DFT results

## Ge$_4$SSe$_3$ (#166)
DFT-r2SCAN results
formation energy: -0.14 eV/atom

## Sn$_3$HgS$_2$Te$_2$ (#8)
PET-OMat-S (machine-learned potential) results
bulk modulus: 28 GPa